Computed values

r²SCAN + one-dimensional multiphonon theory with HSE06 coupling gives the Hg_Si defect in low quartz (silicon(IV) oxide) (total magnetization (μB): 1 for q = -1, 0 for q = -2, metastable minimum for q = -1) (remark: from an extrapolated curve; other routes probably dominate; such values missed their lab check badly, and real capture can be far faster) a hole capture cross section by direct multiphonon emission at room temperature for the defect in charge state -2 of 1.7e-22 cm².

rev-vdW-DF2 predicts that the Si-terminated NiSi2(111) surface with one Si atom at 1.4 Å depth replaced by Hf has a vertical position of Hf above the clean surface's outermost atoms of -1.34 Å, an off-site displacement of Hf of 0.10 Å, a nearest-neighbor Hf–Ni distance of 2.42 Å, a nearest-neighbor Hf–Si distance of 2.69 Å, a Bader net atomic charge Q(Hf) of 1.38 e and a maximum host-atom displacement of 0.20 Å.